Calculated properties

At the r2SCAN+U level, CaCo$_3$V$_4$O$_{12}$ (R$\bar{3}$, no. 148) shows a computed least direct gap of 0.69 eV. At the r2SCAN+rVV10 level, Na$_2$ThSnSe$_4$ (P2/m, no. 10) shows an energy of formation of -1.41 eV/atom.